Computed values

1. lutetium scandium oxide [No. 2]: HSE06 theoretical least direct gap 6.16 eV
2. ZnTiO3 [Fddd]: HSE06 theoretical least direct gap 4.38 eV, density 4.85 g/cm³, energy above competing phases 38 meV/atom; vs experimental value: ZnTiO3 (R-3): band gap 3.06 eV, density 5.12 g/cm³ (298 K)